Q: What does r2SCAN + spin-orbit coupling give for SrFeCoGe$_{2}$ in I$\bar{4}$m2?
A: The MAE per unit volume is 0.27 MJ/m³ and the magneto-crystalline anisotropy energy E$_{MCA}$ is 0.078 meV per magnetic atom.

Q: What does r2SCAN + spin-orbit coupling give for Sc$_{3}$MnCu$_{2}$ in P4/mmm?
A: The MAE per unit volume is 0.052 MJ/m³ and the magneto-crystalline anisotropy energy E$_{MCA}$ is 0.034 meV per magnetic atom.

Task: estimate the r2SCAN + spin-orbit coupling result for In$_{6}$S$_{7}$ in P2$_{1}$/m (remark: The undoped crystal's own electrons and holes change the coefficient by 10 μV/K or more up to 10¹⁸ per cm³ at 600 K and up to 10¹⁹ at 900 K, and the second set's often at heavier doping and lower temperature too. Those values, of which some even have their sign reversed, hang on the gap, and on giving electrons and holes the same relaxation time. r2SCAN usually makes a gap too narrow. HSE06 gives these bands a gap of 0.81 eV).
Answer: undoped thermopower S at 600 K with relaxation time inversely proportional to the DOS 2 μV K⁻¹

Q: What does r²SCAN give for Cu$_{2}$CdSiSe$_{2}$S$_{2}$ in Fmm2?
A: The rms displacement of Si along the a axis at 298 K is 0.089 Å, the √⟨u_b²⟩ of Si at 298 K is 0.088 Å, the root-mean-square displacement of silicon along the c axis at 298 K is 0.086 Å, the rms displacement of Se along the a axis at 298 K is 0.105 Å, the √⟨u_b²⟩ of Se at 298 K is 0.095 Å and the root-mean-square displacement of selenium along the c axis at 298 K is 0.097 Å.

Task: estimate the r2SCAN+rVV10 result for osmium-189 Mössbauer spectra of CsOsCl$_{6}$ in R$\bar{3}$m.
Answer: Mössbauer quadrupole coupling of osmium 0.83 mm/s, electric field gradient V$_{zz}$ at Os 1.16 ×10²¹ V/m² and EFG asymmetry (Os) 0.00

Task: estimate the r2SCAN+rVV10 with HSE06 band edges result for the PdSe$_{2}$(001) [Pbca]/V$_{2}$Se$_{9}$(110) [C2/c] interface.
Answer: barrier height for electrons going from the substrate to the film -0.56 eV

Q: What does r2SCAN + spin-orbit coupling give for Y$_{3}$In$_{3}$ZrSe$_{8}$ in R$\bar{3}$m (remark: The undoped crystal's own electrons and holes change the coefficient by 10 μV/K or more up to 10¹⁸ per cm³ at 300 K, up to 10¹⁹ at 600 K and up to 10¹⁹ at 900 K, and the second set's often at heavier doping and lower temperature too. Those values hang on the gap, and on giving electrons and holes the same relaxation time. r2SCAN usually makes a gap too narrow. HSE06 gives these bands a gap of 0.48 eV)?
A: The Seebeck coefficient along a at zero doping and T = 300 K is -43 μV K⁻¹.

Task: estimate the r2SCAN+rVV10 result for TiTc(100) [Pm$\bar{3}$m] on top of B$_{4}$C(010) [Cm] (remark: this method failed a lab check: work of separation).
Answer: ideal work of separation 5.21 J/m^2

Task: estimate the r²SCAN result for La$_{2}$TaIr$_{3}$Si$_{4}$ in P$\bar{4}$m2.
Answer: electric field gradient V$_{zz}$ at Ta 10.7 ×10²¹ V/m²

Q: What does r2SCAN + spin-orbit coupling give for Ti$_{3}$MnPd$_{2}$Al$_{3}$ in P$\bar{6}$2m?
A: The orbital moment of Mn for c-axis magnetisation is 0.002 Bohr magnetons and the orbital contribution to the Mn magnetic moment with spins oriented along the a axis is 0.002 Bohr magnetons.

Task: estimate the r2SCAN + spin-orbit coupling result for LaFeGe$_{2}$ in Cmmm.
Answer: MAE per unit volume 0.24 MJ/m³ and magneto-crystalline anisotropy energy E$_{MCA}$ 0.12 meV per magnetic atom

Q: What does DD-RSH-CAM give for As on Ga's site in Ga4Sb3As in I-42m (remark: further charges may be stable)?
A: The (+2/+1) charge transition level above the VBM is 0.18 eV, the (+2/+1) charge transition level below the CBM is 0.76 eV, the (+1/0) charge transition level above the VBM is 0.51 eV and the (+1/0) charge transition level below the CBM is 0.43 eV.